compound; symmetry; method; remark; result
rhombohedral Ba₂EuO₃; R-3m, #166; r2SCAN+rVV10; the magnetic order is undecided; magnetic moment 0.00 Bohr magnetons per atom
rhombohedral Ba₂AsI; R-3m, #166; an optimally tuned hybrid (PBE-based); -; "tuned short-range Hartree–Fock exchange fraction 28.8 %; spread of the Wannier function used for tuning 5.04 Å²"